Calculated properties

With DFT (r2SCAN), we obtain for orthorhombic MnPd11 (Immm) (no spin) a density of electronic states g(E) within roughly 0.4 eV on either side of the Fermi level of 1.602 states/eV per atom.
Calculations on monoclinic Ge3Sn2Se2Te3 (C2/m) with DFT (r2SCAN) (remark: without LO-TO splitting) yield a highest phonon wavenumber at q = 0 (without LO–TO splitting) of 146 cm⁻¹.